Hf3TiO8 [I-42m], (001)-oriented surface
functional: r2SCAN
remark: on the first side of (001), next to Hf and O
r2SCAN E_act for H2_ads dissociation: 0.72 eV
energy barrier for dissociating gaseous H2 on the surface (r²SCAN): 0.633 eV
dissociative chemisorption energy of H2 with fragments on neighbouring sites at the r²SCAN level: 0.11 eV
r²SCAN transition state energy for dissociative chemisorption of H2: 0.63 eV